Computed values

Task: estimate the HISS result for Mn2Ir2Co2GaSi [No. 115] (-0.75% biaxial strain in the (001) plane).
Answer: net magnetic moment μ 1.3 μB/atom

Task: estimate the N12 result for Rb2SnPo2 [Ibam] (remark: doubtful: it includes the strain energy of another functional's geometry).
Answer: enthalpy of formation -0.5 eV/atom